DFT results

When TiTaSi2 in Cmmm, no. 65 ((010) biaxial strain, ε = +1.6%) is calculated with DFT-LDA (remark: without LO-TO splitting), the highest zone-center phonon is 359 cm-1.
When NiCo2Fe2 in R3m, no. 160 is calculated with MEAM (force field) (remark: without LO-TO splitting), the highest zone-center phonon is 284 cm-1.